{"formula": "Mg3Ta2Al18", "sg": "Fd-3m", "xc": "r2SCAN", "shear modulus of elasticity [GPa]": 62, "elastic modulus [GPa]": 153}